Task: estimate the r2SCAN+rVV10 result for ZnSnSbP [Cc].
Answer: calculated E_gap 0.58 eV

Q: What does r2SCANh give for Sr15PdGe16O48 [Imm2]?
A: The mass density is 6.39 g/cm³ and the formation energy with respect to competing phases is 111 meV atom⁻¹.